C4H4Br2 [P-1], on the lattice of C4H4I2 by MS-PBEl (remark: doubtful) → hole mass (harmonic mean over directions) 4.562 m_e